We ran r²SCAN on r²SCAN+rVV10 geometries on intact adsorbed Hf(OEt)4 on α-cristobalite SiO2(101) with 4.9 single silanols per nm² (coverage 0.61 per nm²) (remark: at best metastable, as a reacted form is lower) and found that its E_vac(with adsorbate) − E_vac(without adsorbate) is -0.27 eV.
We ran r²SCAN on r²SCAN+rVV10 geometries on intact adsorbed InMe3 on amorphous HfO₂ with 6.7 OH groups/nm² (coverage 0.84 per nm²) (remark: one small patch, and a learned potential made the glass) and found that its E_vac(with adsorbate) − E_vac(without adsorbate) is 0.53 eV.
We ran r²SCAN on r²SCAN+rVV10 geometries on intact adsorbed HfCl4 on AlN(0001), with NH2 on three in four of the top Al atoms and NH3 on the rest (coverage 1.00 per nm²) (remark: the slab has an unscreened polarization field) and found that its E_vac(with adsorbate) − E_vac(without adsorbate) is 2.83 eV.
When reacted Cl2 (split into Cl (on In) and Cl (on P)) on pristine InP (110) facet (coverage 0.68 per nm²) is calculated with r²SCAN on r²SCAN+rVV10 geometries (remark: other products may be lower), the E_vac(with adsorbate) − E_vac(without adsorbate) is 0.42 eV.
When reacted Br2 (split into Br (on Ge) and Br (on Si)) on Si₀.₅Ge₀.₅(100)-2×1 with 1 ML of H (one on every dimer atom) (coverage 0.82 per nm²) is calculated with r²SCAN on r²SCAN+rVV10 geometries (remark: one random arrangement of the alloy; other products may be lower), the E_vac(with adsorbate) − E_vac(without adsorbate) is 0.41 eV.
We ran r²SCAN on r²SCAN+rVV10 geometries on the adsorbed product of the step O-ZrCl3* + H2O → O-ZrCl2(OH)* + HCl (earlier: ZrCl4 binds at O-H and loses Cl as HCl) on amorphous InGaZnO₄ with 6.9 OH groups/nm² (coverage 0.86 per nm²) (remark: one small patch, and a learned potential made the glass; the surface is metastable, as it has a lower form; the product may have lower forms) and found that its E_vac(with adsorbate) − E_vac(without adsorbate) is 1.37 eV.
When intact adsorbed ZrCp(NMe2)3 on bare alpha-Al₂O₃ (0001) (coverage 0.73 per nm²) is calculated with r²SCAN on r²SCAN+rVV10 geometries (remark: partly dissociated, with a bond stretched by over 18%; at best metastable, as a reacted form is lower), the E_vac(with adsorbate) − E_vac(without adsorbate) is -0.55 eV.
We ran r²SCAN on r²SCAN+rVV10 geometries on intact adsorbed EtSH on bare Ge(100), with buckled dimers (p(2×2)) (coverage 0.78 per nm²) and found that its E_vac(with adsorbate) − E_vac(without adsorbate) is -0.59 eV.
When the adsorbed product of the step O-H* + SiH2Cl2 → O-SiH2Cl* + HCl on hydroxylated wurtzite ZnO(0001) surface with 5.6 OH per nm² in bridge sites (coverage 0.92 per nm²) is calculated with r²SCAN on r²SCAN+rVV10 geometries (remark: the slab has an unscreened polarization field; the product may have lower forms), the E_vac(with adsorbate) − E_vac(without adsorbate) is 0.62 eV.
We ran r²SCAN on r²SCAN+rVV10 geometries on intact adsorbed TiBr4 on β-Si3N4(0001) with 6.0 NH2 and 6.0 NH per nm² (coverage 0.67 per nm²) and found that its E_vac(with adsorbate) − E_vac(without adsorbate) is 1.33 eV.
When reacted MeCHO (inserted into a surface Si-Si bond) on Si(100)-(2×1), with one OH and one H on each dimer, and every OH on the same side of the row (coverage 0.85 per nm²) is calculated with r²SCAN on r²SCAN+rVV10 geometries (remark: other products may be lower), the E_vac(with adsorbate) − E_vac(without adsorbate) is -0.16 eV.
We ran r²SCAN on r²SCAN+rVV10 geometries on intact adsorbed TiCl4 on hydroxyl-terminated MgO(111) with 13.1 bridging OH groups per square nanometer (coverage 1.09 per nm²) (remark: a bond of the surface opens) and found that its E_vac(with adsorbate) − E_vac(without adsorbate) is 3.46 eV.